{"formula": "reactant complex of the gas-phase abstraction Co(Me-amd)2 + H → Co(CH3NC(CH2)NCH3)(Me-amd) + H2", "case": "quintet; Me-amd: N,N'-dimethylacetamidinate", "xc": "ωB97X-D3(BJ)", "entropy at 298 K and 1 bar relative to the separated reactants [J/(mol K)]": -58.0, "total Hirshfeld charge on the first reactant's atoms [e]": -0.03, "net spin population on the first reactant's atoms": 3.07}
{"formula": "pre-reaction complex for the gas-phase abstraction reaction SnCl₄ + SiCl₃ → SnCl₃ + SiCl₄", "case": "spin-1/2 state", "xc": "ωB97X-D3(BJ)", "entropy at 298 K and 1 bar relative to the separated reactants [J/(mol K)]": -155.2, "Sn-Si distance (additional bond between the two reactants) [Å]": 3.36, "Sn-Si Mayer bond order (additional bond between the two reactants)": 0.16, "total Hirshfeld charge on the first reactant's atoms [e]": 0.00, "net spin population on the first reactant's atoms": 0.19}
{"formula": "intermediate in the gas-phase ligand metathesis CuI + Al(C₂H₅)₃ → Cu(C₂H₅) + Al(C₂H₅)₂I", "case": "spin singlet, original and newly formed bonds coexisting", "xc": "ωB97X-D3(BJ)", "entropy at 298 K and 1 bar relative to the separated reactants [J/(mol K)]": -166.7, "Cu-Al distance (additional bond between the two reactants) [Å]": 2.36, "Cu-Al Mayer bond order (additional bond between the two reactants)": 0.26, "total Hirshfeld charge on the first reactant's atoms [e]": 0.16}
{"formula": "reactant complex of the gas-phase oxidative addition Rh(EtCp) + HI → RhH(EtCp)I", "case": "on the triplet surface", "xc": "ωB97X-D3(BJ)", "entropy at 298 K and 1 bar relative to the separated reactants [J/(mol K)]": -129.4, "total Hirshfeld charge on the first reactant's atoms [e]": -0.14, "net spin population on the first reactant's atoms": 1.92}
{"formula": "the reactant complex of the gas-phase abstraction Ir(EtCp)(CO)2 + OH → Ir(cyclo[C(CH2CH2)CHCHCHCH])(CO)2 + H2O", "case": "doublet", "xc": "ωB97X-D3(BJ)", "entropy at 298 K and 1 bar relative to the separated reactants [J/(mol K)]": -132.9, "Ir-O distance (additional bond between the two reactants) [Å]": 2.36, "Ir-O Mayer bond order (additional bond between the two reactants)": 0.48, "total Hirshfeld charge on the first reactant's atoms [e]": 0.31, "net spin population on the first reactant's atoms": 0.59}
{"formula": "the reactant complex of the gas-phase protolysis RuOF4 + HN(CH3)2 → RuO(N(CH3)2)F3 + HF", "case": "singlet", "xc": "ωB97X-D3(BJ)", "entropy at 298 K and 1 bar relative to the separated reactants [J/(mol K)]": -169.9, "total Hirshfeld charge on the first reactant's atoms [e]": -0.33}
{"formula": "pre-reaction complex of the gas-phase protolysis RhF₆ + HCl → RhClF₅ + HF", "case": "multiplicity = 4", "xc": "ωB97X-D3(BJ)", "entropy at 298 K and 1 bar relative to the separated reactants [J/(mol K)]": -97.5, "F-Cl distance (additional bond between the two reactants) [Å]": 2.15, "F-Cl Mayer bond order (additional bond between the two reactants)": 0.45, "total Hirshfeld charge on the first reactant's atoms [e]": -0.43, "net spin population on the first reactant's atoms": 2.47}
{"formula": "association complex formed by WH₃(O)F and BH₃ in the gas phase before they exchange ligands to yield WH₄(O) and BH₂F", "case": "spin-zero state", "xc": "ωB97X-D3(BJ) (ωB97X-V for some structures)", "entropy at 298 K and 1 bar relative to the separated reactants [J/(mol K)]": -149.1}
{"formula": "product complex for the gas-phase abstraction reaction RhH(PF₃)₄ + O → Rh(PF₃)₄ + OH", "case": "on the triplet surface", "xc": "ωB97X-D3(BJ)", "entropy at 298 K and 1 bar relative to the separated reactants [J/(mol K)]": -67.7, "total Hirshfeld charge on the first reactant's atoms [e]": 0.14, "net spin population on the first reactant's atoms": 1.03}
{"formula": "the reactant complex of the gas-phase protolysis Al(CH3)2Cl + CH3CH(CH3)OH → Al(CH3CH(CH3)O)(CH3)Cl + CH4", "case": "singlet", "xc": "ωB97X-D3(BJ)", "entropy at 298 K and 1 bar relative to the separated reactants [J/(mol K)]": -174.5, "total Hirshfeld charge on the first reactant's atoms [e]": -0.31}
{"formula": "product-side complex in the gas-phase protolytic ligand exchange Pt(CH₂CHCH₂)₂ + HBr → Pt(CH₂CHCH₂)Br + CH₃CHCH₂", "case": "spin-zero state", "xc": "ωB97X-D3(BJ)", "entropy at 298 K and 1 bar relative to the separated reactants [J/(mol K)]": -126.1, "total Hirshfeld charge on the first reactant's atoms [e]": 0.30}